Calculated properties

* ordered In0.25Al0.75P (R3m): HISS theoretical width of the largest electronic gap close to EF 2.127 eV, theoretical energy gap between occupied and unoccupied states 2.127 eV
* Cs4HBr3 (Cmmm), point defect Te_Br (site 1 of 2), with 8.33% tellurium: HSE06 a 10.30 angstrom, b-axis length 14.43 angstrom, unit-cell parameter c 5.048 angstrom, average distance from the dopant site to its 6 nearest neighbors 3.878 angstrom, atomic volume change ΔΩ/Ω0 1.010 %
* Mg2C3 (P21/c), Cl substituting for C (2-fold site), 1 in 18: HSEsol theoretical width of the largest electronic gap close to EF 1.097 eV, theoretical energy gap between occupied and unoccupied states 1.097 eV, net magnetic moment of the simulation cell (spin only) 1 Bohr magnetons, largest on-site spin moment 0.171 Bohr magnetons
* MnFe3PtPd, (110) film, about 8 Å thick (on the ordered crystal's own axes): HSE12 mean density of states in a window of roughly ±0.2 eV centred on EF 0.245 states/eV per atom, spin polarisation near the Fermi level -24.56 %, largest on-site spin moment 4.179 Bohr magnetons
* Mg14CrGa (P-6m2), neutral point defect H_i, 32-atom host supercell: PBEsol mean density of states in a window of roughly ±0.4 eV centred on EF 0.398 states/eV per atom, spin polarisation near the Fermi level -10.20 %, net magnetic moment of the simulation cell (spin only) 7.478 Bohr magnetons, largest on-site spin moment 3.887 Bohr magnetons
* CaPtAs (P-6m2), (11-20) surface, 4.2 Å film: PBEsol γ_surf 0.9 J m-2
* ScAu2AgGa2 (P-3m1), (11-20) surface, 6.7 Å film: LDA mean density of states in a window of roughly ±0.2 eV centred on EF 0.551 states/eV per atom
* AgGaS2 (Pna21), (010) surface, 11.9 Å film: LDA VBM depth below vacuum 6.0 eV
* BaAg2Sn3 (P6/mmm), neutral point defect V_Ba, 36-atom host supercell: WC mean density of states in a window of roughly ±0.4 eV centred on EF 0.365 states/eV per atom
* In2Ga2PAs3 (Pm), neutral point defect V_In (next to 3 As and 1 P), 32-atom host supercell: r2SCAN average nearest-neighbor outward relaxation at the defect site -0.311 angstrom, largest host-atom relaxation distance 0.494 angstrom
* Rh4CoNi5 (C2/m), (100) face, slab thickness = 12.8 Å: LDA (remark: doubtful: it includes the strain energy of another functional's geometry) γ_surf 3.0 J m-2
* MnZn2WO6 (R3), neutral point defect F_i, 40-atom host supercell: r2SCAN (remark: not the ground state) net magnetic moment of the simulation cell (spin only) 19 Bohr magnetons, largest on-site spin moment 4.297 Bohr magnetons
* LaY3In2, (110)-oriented film, ~9 Å thick ({10-10} of the parent hexagonal lattice), outermost In replaced by Al: r2SCAN WF 3.4 eV
* Ba2Zn2AsSbF2 (P4mm), neutral point defect V_Zn, 32-atom host supercell: mBEEF theoretical width of the largest electronic gap close to EF 0.300 eV, theoretical energy gap between occupied and unoccupied states 0.000 eV
* Y2MnAsO8 (I-4m2): optPBE-vdW (remark: doubtful: it includes the strain energy of another functional's geometry) formation energy from the elements -2.6 eV/atom
* SrCaAs2P4 (P1): PBEsol formation energy from the elements -0.6 eV/atom
* Sc2SiTe (R-3m), point defect P_Si, 1 in every 7 substituted: r2SCAN+D3(BJ) substitutional energy -2.3 eV
* PtAg2, (10-11)-oriented film, film thickness ~11 Å, {511}-oriented with respect to the parent cubic axes, Pd in place of the outermost Ag: HSE06 theoretical electronic band gap 0.0 eV
* ordered Si0.5Sn0.5 (P4_322), (001) face, H-capped slab of thickness 8.9 Å: GW (G0W0 from r2SCAN) theoretical electronic band gap 2.3 eV
* titanium(II) telluride (TiTe) (Pnma), (100) face, slab thickness = 10.1 Å: r2SCAN+rVV10 WF 4.7 eV
* CoAgCu5 (I4mm), neutral point defect V_Cu (site 5 of 5), 35-atom host supercell: r2SCAN average nearest-neighbor outward relaxation at the defect site -0.029 angstrom, largest host-atom relaxation distance 0.068 angstrom
* CsRb2MgBr5 (Immm), (100) surface, 5.2 Å film: EV93 VBM depth below vacuum 5.1 eV
* Co2AuS4 (I41/amd): optB88-vdW mean density of states in a window of roughly ±0.4 eV centred on EF 0.474 states/eV per atom
* zirconium trisulphide (ZrS3) (P2_1/m), point defect Al_S (site 2 of 3), 1 in every 36 substituted: LDA (remark: doubtful) net magnetic moment of the simulation cell (spin only) 0.000 Bohr magnetons, largest on-site spin moment 0.000 Bohr magnetons